First-principles data

With r2SCAN, we obtain for La on 2-plane AlP on Si(110) an electron barrier of 0.590 eV.
With r2SCAN, we obtain for LaLuAl₂O₆ (R3, no. 146) (remark: without LO-TO splitting) a highest zone-center phonon frequency of 758 cm⁻¹.
With r2SCAN, we obtain for beta′-Ni₂TiAl a volume of 12.5 Å³ per atom.
With PBEsol, we obtain for YBiO₂Br₂ (P2₁/m, no. 11) a theoretical band gap of 3.49 eV.